crystal, symmetry, case, functional, remark, density of states within about 0.2 eV of the Fermi level [states/eV per atom]
rock salt NTi(110) surface, -, d_slab = 10.4 Å, GGA-PBE, -, 0.478
hcp Rh(10-11) surface, -, d_slab = 4.2 Å, optB88-vdW, -, 2.131
marcasite FeTe2, Pnnm, "(010) surface, 12.5 Å film", GGA-PBE, doubtful, 0.760
CHf3N2(001) surface, I4/mmm, d_slab = 20.7 Å, GGA-PBE, -, 0.231